DFT results

1. reaction acac* → CH3C(O)CHC(CH2)O* + H* on Si-terminated MnP-type RhSi(011) (axes b < a < c), acac: acetylacetonate: harmonic transition-state theory on rev-vdW-DF2 (remark: this method missed its lab check on barriers) log₁₀ of the forward rate constant k_f (s⁻¹) at 200 °C 9.2, log₁₀ of the forward rate constant k_f (s⁻¹) at 300 °C 10.0, log₁₀ of the forward rate constant k_f (s⁻¹) at 400 °C 10.5, log10 of the reverse rate coefficient in s⁻¹ per surface site at 300 °C, for unit coverages of the reacting species 6.8
2. tausonite (SrTiO3), cobalt at an interstitial site (Co_i): HSE06 + a hydrogenic model with r2SCAN's band mass (remark: a lower state may be missing; less sure for a partly filled d or f shell; the host's gap is unsure; this method missed its lab check) charge-state transition level (+/0) referenced to the VBM 3.33 eV, charge-state transition level (+/0) under the CBM 0.00 eV
3. GaSb (F-43m), undissociated screw dislocation, Burgers vector 1/2⟨110⟩, line along ⟨110⟩, core structure: shuffle set, in the middle of a six-membered ring, dipole array with cores 21 Å apart: dielectric-dependent r2SCAN hybrid on r2SCAN geometries (remark: the same calculation in HSE06 missed its lab check) topmost filled level measured from the top of the bulk valence band, at a bulk gap of 0.7 eV 0.13 eV, lowest unoccupied level relative to the bulk VBM (bulk band gap 0.7 eV) 0.48 eV
4. t-ZrO2 (112) slab in vacuum (P42/nmc, 8 cation layers), hkl in the 3.6 × 3.6 × 5.2 Å cell setting, 3 H2O/37 Å² adsorbed on each face: r2SCAN+rVV10 (remark: not checked against measurements; it may have no barrier to the lower form; only metastable) surface stress f_xx (x along the 5.08 Å cell edge, tensile > 0) -1.03 N/m, surface stress f_⊥ (perpendicular to the 5.08 Å cell edge, positive for tension) 0.63 N/m, surface shear stress magnitude along the 5.08 Å cell vector 0.14 N/m
5. gas-phase reaction Al(iPr-amd)(C2H5)2 → Al(CH3CH(CH3)NC(CH2)NCH(CH3)CH3)(C2H5) + C2H6, iPr-amd: N,N'-diisopropylacetamidinate: transition-state theory on PBE0-D3(BJ) with Lindemann falloff (remark: the same calculation in ωB97M-V missed its lab check on main-group rates) log10 of the pressure-dependent rate constant in s⁻¹ at 300 °C and 100 Pa of N2 -10.3
6. β-Si3N4(0001) slab capped with 6.0 NH2/nm² and 6.0 NH/nm², etch step (*N)2(*NH)SiH + HF(g) + H2O(g) → (*N)2(*NH)SiF + H2(g) + H2O(g) (HF replacing H, with H2O as the proton's relay), 1.50 nm² supercell: HSE06-D3(BJ)//r2SCAN+rVV10 (remark: not checked against measurements) energy of co-adsorption of both molecules prior to reaction (exothermic negative) -1.23 eV, energy of reaction for infinitely separated reactants and products -1.42 eV, E(adsorbed products) − E(separated reactants) -1.92 eV, ΔE_des for removal of both gas-phase products 0.50 eV
7. gaseous SnF4(NHMe2): PBE0-D3(BJ) shortest Sn-F bond in the coordination sphere of the central atom 1.897 angstrom, longest Sn-F bond length, centre to ligand 1.916 angstrom, r(Sn-N) between the central atom and the ligand 2.250 angstrom, IAO partial charge of the central Sn atom 2.11 e, Q_Bader of the central Sn 2.69 e
8. gas-phase reaction ZnCl(NSi2H6) → ZnCl + NSi2H6, NSi2H6: disilylamido: CCSD(T)//PBE0-D3(BJ) (remark: not checked against measurements) bond-breaking enthalpy at 298 K 399.8 kJ mol⁻¹
9. surface dissociation step Ti(NH2)Br3* + * → Ti(NH2)Br2* + Br* on N/Ti-terminated TiN(100): optB88-vdW//rev-vdW-DF2 (remark: this method puts whole depositions too far uphill) ΔE of reaction with adsorbates at infinite separation 0.86 eV
10. diamond-cubic Ge, substitutional fluorine dopant (F_Ge), Δμ_i = 0 for all elements, relative to the elemental phases: HSE06 hybrid DFT (remark: an unsure finite-size correction; not checked against measurements) formation energy with the Fermi level at midgap 0.08 eV, most stable charge state with the Fermi level at midgap 0.00 e, defect formation energy of the +1 charge state for E_F at the valence band edge 0.05 eV, defect formation energy of the 0 charge state for E_F at the valence band edge 0.08 eV, defect formation energy of the -3 charge state for E_F at the valence band edge 1.63 eV
11. Mg replacing Ga, plus added H, near the interface of an amorphous Al2O3 layer on amorphous InGaZnO4, a-InGaZnO4 side of interface 1, d = 2.3 Å: r2SCAN meta-GGA (remark: one site in one model; shallow levels aren't counted; includes a wider rearrangement of the stack) preferred charge state for a Fermi level at the valence band top of amorphous InGaZnO4 2 e, equilibrium charge state at E_F = E_C in a-InGaZnO4 0.00 e
12. diamond cubic Si (Fd-3m), complex of hydrogen at an interstitial site and a lattice vacancy (H_i–V_Si), q = +1: r2SCAN meta-GGA (remark: such values missed their lab check; one k-point can split like atoms by about 0.3 eV; the frozen core may make Si's shifts 10 to 20% too large) initial-state ΔBE(Si 2p) vs. defect-free crystal (single atom at r = 2.0 Å from defect center) -0.09 eV, average change in silicon 2p binding energy from its perfect-crystal value for 3 atoms 2.6 Å from the defect center (initial-state approximation) 0.70 eV, average change in silicon 2p binding energy from its perfect-crystal value for 3 atoms 3.5 Å from the defect center (initial-state approximation) 0.11 eV, average change in silicon 2p binding energy from its perfect-crystal value for 6 atoms 3.8 Å from the defect center (initial-state approximation) 0.36 eV, average change in silicon 2p binding energy from its perfect-crystal value for 2 atoms 4.3 Å from the defect center (initial-state approximation) 0.21 eV
13. gas-phase silylation reaction SiH(CH3)3 + SiH4 → CH3Si(CH3)2SiH3 + H2: r2SCAN-D4//ωB97X-D3(BJ) (remark: not checked against measurements) H(TS) − H(separated reactants) at 298 K on the singlet (S = 0) surface 274.8 kJ mol⁻¹
14. CHC on the Co/Si-terminated CoSi(100) surface at an initial Si adatom coverage of 16.2 nm⁻², 1.17 nm² surface supercell: rev-vdW-DF2 (remark: this method missed its lab check on clean surfaces; the surface itself rearranges; the layer rearranges into a lower form than its reference; the layer is metastable) formation energy w.r.t. CH4(g) + H2(g) 2.23 eV, adsorption energy relative to that on the clean surface (positive = destabilized) -1.03 eV
15. an intermediate of the gas-phase addition RuOF4 + BH3 → RuH(BH2O)F4, singlet, with both the old and the new bonds: r2SCAN-D4//ωB97X-D3(BJ) (remark: not checked against measurements; spin-contaminated) ΔH(298 K) relative to separated reactants -62.5 kJ mol⁻¹
16. TiF2(ads) on Ti5Si3(0001) with Si/Ti termination: rev-vdW-DF2 (remark: this method missed its lab check; the program warned about an electronic state) formation energy, ΔE_form, using solid Ti, HF gas and H2 gas as references -4.60 eV